Simulation summary

1. (100)-oriented PdSSe surface (Pca2_1, #29), 8.8-Å-thick slab: r2SCAN (remark: doubtful: it includes the strain energy of another functional's geometry) surface energy 0.5 J/m²
2. PbSnSSe (R3m), (11-20) surface, 6.3 Å film: PET-MAD-S 1.6 (machine-learned potential) surface energy 0.5 J/m²
3. MgCuO2 (I41/amd), (001) surface, 9.1 Å film: MACE-MPA-0 (machine-learned potential) surface energy 0.3 J/m²
4. ZrTiO4 (zirconium titanium oxide) (Pmma, #51), (100) facet, 7.8-Å-thick slab: PBEsol surface energy 0.8 J/m²
5. (11-20)-oriented CsF6Sb surface (R-3, #148), 3.8-Å-thick slab: PBE (remark: doubtful: it includes the strain energy of another functional's geometry) surface energy 0.1 J/m²
6. NiCu2 (C2/m), (100) surface, 15.2 Å film: LDA (remark: doubtful: it includes the strain energy of another functional's geometry) surface energy 2.9 J/m²
7. (0001)-oriented hexagonal close-packed Ir surface, 6.7-Å-thick slab: MEAM (force field) surface energy 2.8 J/m²
8. (010)-oriented Cd5HgSe3Te3 surface (Cm, #8), 6.7-Å-thick slab: PBEsol surface energy 0.3 J/m²
9. NbPSe (Immm), (100) surface, 6.9 Å film: PBEsol surface energy 1.4 J/m²
10. (001)-oriented B20 NiSi surface (P2_13, #198), 4.5-Å-thick slab: r2SCAN (remark: doubtful: it includes the strain energy of another functional's geometry) surface energy 1.0 J/m²
11. Ni2GaSb (nickel gallium antimonide) (Pmn2_1, #31), (100) facet, 7.3-Å-thick slab: PET-OMat-S (machine-learned potential) surface energy 1.0 J/m²
12. GaAlNAs (R3m), (11-20) surface, 5.4 Å film: MACE-MPA-0 (machine-learned potential) surface energy 0.5 J/m²
13. SrPbF4 (strontium lead fluoride) (R-3m, #166), (11-20) facet, 8.3-Å-thick slab: SevenNet-0 (machine-learned potential) surface energy 0.4 J/m²
14. Pd-Zn compound Pd2Zn (Pnma, #62), (010) facet, 8.4-Å-thick slab: PET-OMat-S (machine-learned potential) surface energy 1.3 J/m²
15. RuS2 (Pnnm), (001) surface, 9.0 Å film: PET-OMAD-S (machine-learned potential) surface energy 1.6 J/m²
16. CdZnSe2 (cadmium zinc selenide) (P3m1, #156), (11-20) facet, 4.1-Å-thick slab: PET-MAD-S 1.6 (machine-learned potential) surface energy 0.3 J/m²